Calculated properties

## clean (111)B surface of GaAs with 2×2 reconstruction, neutral P atom on As's site, surface cell area 1.66 nm²
r2SCAN+rVV10 results
mean length of the P atom's bonds to the host (in an adatom's place): 2.36 Å
mean length of the P atom's bonds to the host (in the top atomic layer (a site that bears an adatom)): 2.40 Å
mean length of the P atom's bonds to the host (in the top atomic layer (a threefold site)): 2.33 Å
mean P–host bond length d_avg at a site in the third atomic layer: 2.35 Å
mean length of the P atom's bonds to the host (in the fifth atomic layer): 2.38 Å

## Si(001)-(2×1):H at an in-plane strain of +3.0%, neutral P atom on Si's site, surface cell area 2.51 nm²
r2SCAN+rVV10 results
mean P–host bond length with P in the top atomic layer: 2.36 Å
mean distance from P in the second atomic layer to its bonded host neighbours: 2.35 Å
mean length of the P atom's bonds to the host (in the third atomic layer (between the dimer rows)): 2.41 Å
mean length of the P atom's bonds to the host (in the third atomic layer (under a dimer row)): 2.33 Å
mean length of the P atom's bonds to the host (in the fourth atomic layer (between the dimer rows)): 2.40 Å
mean length of the P atom's bonds to the host (in the fourth atomic layer (under a dimer row)): 2.34 Å

## clean Si(001)-2x1, As top layer, neutral P atom on Si's site, surface cell area 2.36 nm²
r2SCAN+rVV10 results
mean distance from P in the second atomic layer to its bonded host neighbours: 2.43 Å
mean length of the P atom's bonds to the host (in the third atomic layer (between the dimer rows)): 2.39 Å
mean length of the P atom's bonds to the host (in the third atomic layer (under a dimer row)): 2.29 Å
mean length of the P atom's bonds to the host (in the fourth atomic layer (between the dimer rows)): 2.38 Å
mean length of the P atom's bonds to the host (in the fourth atomic layer (under a dimer row)): 2.31 Å
mean bond length ⟨d(P–host)⟩ for P at a site in the 6th atomic layer: 2.35 Å

## clean Si(001)-2x1, Ge top layer, neutral P atom on Si's site, surface cell area 2.36 nm²
r2SCAN+rVV10 results
mean length of the P atom's bonds to the host (in the ninth atomic layer): 2.34 Å

## clean Si(001)-2x1, Sb top layer, reaction P (adatom) + Sb (top layer) → P (top layer) + Sb (adatom) (incorporation of an adatom), surface cell area 2.36 nm²
r2SCAN+rVV10 results
remark: includes a rearrangement of the surface
mean length of the bonds between phosphorus in the uppermost layer and neighbouring host atoms: 2.35 Å

## H-covered 4H-SiC(000-1), neutral P atom on Si's site, 0.98 nm² cell
r2SCAN+rVV10 results
mean distance from P in the second atomic layer to its bonded host neighbours: 1.81 Å
mean length of the P atom's bonds to the host (in the fourth atomic layer): 1.82 Å
mean bond length ⟨d(P–host)⟩ for P at a site in the 6th atomic layer: 1.83 Å